First-principles data

Within transition-state theory on HSE06-D3(BJ)//r2SCAN+rVV10, trimethoxy(propyl)silane adsorbed on amorphous WO3 with 4.1 OH per nm² (a model of tungsten's native oxide) (1.46 nm² cell, gas at 10 Pa) (remark: not checked against measurements; one patch of a glass that a learned potential made) is found to have a log10 of the equilibrium fractional coverage by the intact molecule, ignoring reactions (250 °C) of -4.9.
Within r2SCAN with HSE06 band edges, a C interstitial defect in α-aluminium fluoride (R-3c) (under the most favourable growth conditions for the dopant, Δμ_C = 0 eV relative to the elemental phase) (remark: a lower state may be missing; not checked against measurements) is found to have a formation energy with Fermi level at valence band top (charge +1) of 2.52 eV, a formation energy with Fermi level at valence band top (charge 0) of 6.96 eV, a formation energy with Fermi level at valence band top (charge -1) of 14.26 eV, a formation energy with Fermi level at valence band top (charge -2) of 24.42 eV and a formation energy with Fermi level in mid gap of 6.96 eV.
H incorporated on the N sublattice in 2H-aluminum nitride (-1 charge state, spin 1/2, H relaxed to an interstitial-like position next to its vacated site) was studied in HSE06 (partly with r2SCAN force constants) + T-matrix (remark: not checked against measurements; the defect's scattering is probably a little low; a weak resonance can come from the cell's size; leaves out scattering by the defect's spin or reorientation; the change in the bonds probably reaches beyond the atoms calculated; from a small supercell, whose images affect the defect strongly; rough, as a distortion around the defect is nearly unstable), where its resonant phonon-scattering frequency equals 3.0 THz.
the surface reaction cyclo[CCCH(O)CHCH](a) → CCHCHCH(C)O(a) on the Ru(10-11) facet was studied in r2SCAN+rVV10//rev-vdW-DF2 (remark: the same calculation in rev-vdW-DF2 missed its lab check; the saddle has no imaginary mode on a rigid slab; DFT didn't follow the whole path), where its activation barrier from the adsorbed reactant equals 0.45 eV.
Within HSE, a V_O filled by one H in amorphous In-Zn-O, In:Zn = 1:3 (mean over 4 sites with 2 In and 2 Zn nearby) (remark: a learned potential made the glass; not checked against measurements; leaves out levels buried in the valence band; some of its traps are shallow in r2SCAN, and may ionise in a larger cell) is found to have a filled Kohn-Sham defect level relative to the conduction band minimum (charge -1) of -0.59 eV.
Within rev-vdW-DF2, the reaction Rh(MeCp)(chd)* → Rh(MeCp)* + chd* on Rh(211) (chd: 1,3-cyclohexadiene) (remark: DFT didn't follow the whole path) is found to have a Rh-C distance in the transition state (breaking bond) of 2.13 Å, a magnitude of the transition state's imaginary frequency (rigid slab) of 95 cm-1, a net Bader charge on the adsorbate in the transition state of -0.06 e and a zero-point correction to the forward barrier of -0.02 eV.
Within r²SCAN, La-substituted Pbca Hf0.5Zr0.5O2 (antipolar orthorhombic), La/(all cations) = 6.25%, compensating O vacancy site fraction = 1.56% (film constrained in plane to the (111) net of the polar phase, biaxially strained by -2%, own lowest-energy orientation, alloy modeled by one Hf15Zr15La2O63 SQS) (remark: not checked against measurements) is found to have an energy relative to the polar Pca21 film of -2.4 meV per formula unit.
gaseous Ti(tBu)(NMe2)3 was studied in PBE0-D3(BJ), where its dipole moment equals 1.60 D, its HOMO energy equals -5.75 eV, its calculated HOMO-LUMO gap equals 5.29 eV, its zero-point energy equals 958.3 kJ/mol, its standard entropy at 298 K equals 622 J/(mol K) and its harmonic wavenumber of the strongest infrared band equals 2971 cm-1.
Tricarbonyl(trimethylenemethane)ruthenium adsorbed on a full inhibitor layer of bis(dimethylamino)dimethylsilane (bound by SiMe2(NMe2)2 + H* → SiC4H12N* + C2H7N; 0.7 per nm²) on methylated a-SiO2 (SiOCH model) with 2.8 Si-CH3 and 1.4 OH per nm² (A = 1.45 nm², P = 10 Pa) was studied in transition-state theory on ωB97M-V//r2SCAN+rVV10 (remark: not checked against measurements; one patch of a glass that a learned potential made; the slab may have a lower form; with estimated vibrations), where its log10 of the equilibrium fractional coverage by the intact molecule, ignoring reactions (250 °C) equals -8.5.
the formation of the SiF2(NCO)⁺/F⁻ ion pair in electron collisions with free SiF3(NCO) molecules was studied in PBE0-D3(BJ)//ωB97X-D3(BJ) (remark: not checked against measurements), where its thermochemical threshold energy at 0 K equals 11.88 eV.
CaNiH3 (Pm-3m) (r2SCAN structure) was studied in r²SCAN, where its product ρλ of resistivity and mean free path (constant mean free path) equals 13.4 ×10⁻¹⁶ Ω m².
A Ga atom (bonded to 4 O; 2.66 Å from the defect) at interstitial H (charge -1; as a hydroxyl; nearest metals Ga at 2.2 Å, Zn at 2.3 Å, Ga at 2.7 Å, Ga at 2.7 Å and In at 3.0 Å) in am-InGaZnO4 was studied in r²SCAN (remark: such values missed their lab check; a learned potential made the glass; metals trap two of the electrons, and in HSE06 such forms are almost never as stable as charge +1), where its quadrupole coupling C_Q of ⁷¹Ga equals 14.7 MHz and its field-gradient asymmetry η equals 0.35.